HfMoGe (space group P31m), Zr substituting for Hf, 1 in 9 / PBEsol / energy of substitution -0.13 eV
CoO₈Cl₂, substitutional selenium impurity at the chlorine site in a sheet, on 1 of 6 sublattice sites / r2SCAN / total spin moment per cell 10 Bohr magnetons / max. atomic spin moment ms 2.758 Bohr magnetons
Sr-Mg-Pt-In compound SrMg₂PtIn (space group I4mm, #107), (100) surface, slab thickness = 13.1 Å / HSE06 (remark: doubtful: it includes the strain energy of another functional's geometry) / surface formation energy 0.77 J/m2
UAs (space group Pm-3m), Si substituting for As, 1 in 16 / r2SCAN (remark: doubtful: it includes the strain energy of another functional's geometry) / energy of substitution 1.79 eV
Se (space group Pm3̄m, #221), (111) surface, slab thickness = 6.4 Å / WC / DOS within ~0.2 eV of EF 0.714 states/eV per atom
Ir-Co compound IrCo (space group P6̄m2, #187), (112̄0) surface, slab thickness = 4.0 Å / r²SCAN+rVV10 (remark: doubtful: the cell isn't fully relaxed) / surface formation energy 3.16 J/m2
calcium arsenide (CaAs) (space group P6̄2m, #189), (101̄0) surface, slab thickness = 4.5 Å / HSE06 / calculated energy band gap 0.65 eV
VInO₄-I, substitutional hafnium impurity at the vanadium site (site 1 of 2), on 1 of 4 sublattice sites / PBEsol (remark: doubtful: it relaxed to a cell whose proportions differ from the given one's by over 8%) / total spin moment per cell 1 Bohr magnetons / max. atomic spin moment ms 0.367 Bohr magnetons
yttrium sulfide (YS₂) (space group P2₁/c, #14), (001) surface, slab thickness = 3.9 Å / PET-MAD-S 1.6 (machine-learned potential) / surface formation energy 0.46 J/m2
K2NbCl2Br4 (space group C2/m), (001) surface, 17.7 Å film / LDA (remark: doubtful: the cell may not be fully relaxed) / electron work function 4.34 eV
Nb-W-Mo compound NbW₂Mo₃ (space group Cmmm, #65), (010) surface, slab thickness = 19.0 Å / HISS (remark: doubtful: it includes the strain energy of another functional's geometry) / surface formation energy 4.82 J/m2
ScHfCuGa (space group F-43m) / r2SCAN (remark: doubtful) / DOS within ~0.4 eV of EF 0.569 states/eV per atom